| Formula | System | Theory | Remark | Result |
|---|---|---|---|---|
| a-HfO2 (6.7 OH/nm²) | reaction Hf(NMe2)4 → HfC8H24N4(H)* (in which the surface's O-H bond parts, with what it took from the surface in brackets; Hf(NMe2)4 = tetrakis(dimethylamido)hafnium) at a full inhibitor layer of (dimethylamino)dimethyl(3,3,3-trifluoropropyl)silane (bound by SiMe2(C2H4CF3)(NMe2) + H* → SiC5H10F3* + C2H7N; 1.7 per nm²), less one molecule per cell,, 1.19 nm² cell | r²SCAN+rVV10 | one patch of a glass that a learned potential made | Bader charge of the reacting O atom at the transition state -1.31 e; Bader charge of the reacting H atom at the transition state 0.56 e; Bader charge of the reacting N atom at the transition state -1.24 e |
| a-SiO2 (4.1 OH/nm²) | reaction O-H* + Y(MeCp)3 → O-Y(MeCp)2* + MeCpH (Y(MeCp)3 = tris(methylcyclopentadienyl)yttrium), 1.45 nm² cell | r²SCAN+rVV10 | one patch of a glass that a learned potential made; the slab has a lower form | Bader charge of the reacting O atom at the transition state -1.51 e; Bader charge of the reacting H atom at the transition state 0.44 e; Bader charge of the reacting Y atom at the transition state 2.01 e |